{"formula": "AlNi₂Cu₃", "sg": "P6/mmm", "xc": "WC", "electronic DOS in a window of about ±0.2 eV centered on the Fermi energy [states/eV per atom]": 0.476}
{"formula": "Sc₃GeSe₂", "sg": "Immm", "case": "uniaxially strained by +1.5% along [100]", "xc": "DFT-PBEsol", "electronic DOS in a window of about ±0.2 eV centered on the Fermi energy [states/eV per atom]": 0.331, "ΔE vs. the undeformed cell [meV per atom]": 1.615, "uniaxial stress (tension positive) [GPa]": 1.696}